DFT results

a free-standing (010) film of 6 cation layers cut from polar orthorhombic (Pca21) HfO2, polar axis c, with 2 NH3 taken up on each face per 26 Å² cell / PBEsol on r2SCAN+rVV10 geometries (remark: not checked against measurements; sensitive to the arrangement of H) / absolute vacuum-level difference between the two surfaces: 0.01 eV
T-phase (P42/nmc) ZrO<sub>2</sub> (101) film with 5 layers of metal ions and vacuum on both sides, indexed with a = 3.6 Å, b = 3.6 Å, c = 5.2 Å, coverage of 6 H<sub>2</sub>O per 45 Å² on each surface / LDA on r2SCAN+rVV10 geometries (remark: not checked against measurements; some molecules are loosely bound and turn easily; sensitive to the arrangement of H) / absolute vacuum-level difference between the two surfaces: 0.01 eV